Calculated properties

In₂AlSb₃ [I4̄m2]
functional: r2SCAN+SOC
remark: The undoped crystal's own electrons and holes change the coefficient by 10 μV/K or more up to 10¹⁹ per cm³ at 900 K, and the second set's often at heavier doping and lower temperature too. Those values hang on the gap, and on giving electrons and holes the same relaxation time. r2SCAN usually makes a gap too narrow. HSE06 gives these bands a gap of 0.70 eV
ni at 300 K: 6.6e+13 per cm³
ni at 600 K: 3.3e+16 per cm³
ni at 900 K: 4.8e+17 per cm³